Compound & Symmetry & System & Theory & Remark & Substitution energy E$_{sub}$ [eV] \\
\hline
Ge$_{3}$Si$_{3}$N$_{8}$ & Pm & Ga substitutional on Ge (site 3 of 3), 1-in-6 replacement & PBEsol & - & 1.1 \\
In$_{2}$GaAsSb$_{2}$ & Pmn2$_{1}$ & P substitutional on As, 1-in-4 replacement & PET-MAD-S 1.6 (machine-learned potential) & - & 0.1 \\
WMo$_{3}$Se$_{4}$Te$_{4}$ & P3m1 & Bi substitutional on Te (site 2 of 4), 1-in-12 replacement & rVV10 & - & 1.3 \\
Sc$_{2}$PCl$_{3}$ & P4/mmm & Pb substitutional on Sc, 1-in-8 replacement & PBE & doubtful: it includes the strain energy of another functional's geometry & 4.2 \\
PdZnAl$_{4}$ & I222 & In substitutional on Zn, -1.2% (100) epitaxial strain, dopant fraction 1/4 & PET-OMAD-S (machine-learned potential) & - & 1.2 \\
InGaAsSb & Pmm2 & Sn substitutional on Ga, 1-in-8 replacement & PBEsol & doubtful & 0.6 \\
CsKF$_{2}$ & P4/mmm & Sr substitutional on Cs, 1-in-8 replacement & LDA & doubtful: it includes the strain energy of another functional's geometry & -0.3 \\
Ge$_{2}$As$_{2}$Te$_{5}$ & P-3m1 & Al substitutional on Ge, 1-in-8 replacement & MACE-MPA-0 (machine-learned potential) & doubtful: it includes the strain energy of another functional's geometry & -0.4 \\
TiNbCN & R3m & Mn substituting for Ti, 1 in 7 & r2SCAN & doubtful: it includes the strain energy of another functional's geometry & 3.5 \\
GaAl3B2N6 & Cm & Sn substituting for Al (site 3 of 3), 1 in 9 & PBE & doubtful: it includes the strain energy of another functional's geometry & 5.8 \\
HfZr$_{3}$ & P6$_{3}$/mmc & Sc substitutional on Hf, 1-in-6 replacement & PET-OMat-S (machine-learned potential) & - & -0.2 \\
Cd$_{2}$SeTe & R3m & As substitutional on Se, 1-in-7 replacement & PBE & - & 1.7 \\